First-principles data

* In4Sb3P (space group Pmm2): HSE06 theoretical minimum direct energy gap 0.27 eV, theoretical fundamental gap including spin–orbit effects 0.09 eV, theoretical lowest direct bandgap including spin-orbit interaction 0.09 eV
* ordered LiSr0.5Ca0.5Bi (space group P-3m1, No. 164): HSE06 theoretical minimum direct energy gap 1.21 eV, theoretical fundamental gap including spin–orbit effects 0.22 eV, theoretical lowest direct bandgap including spin-orbit interaction 0.69 eV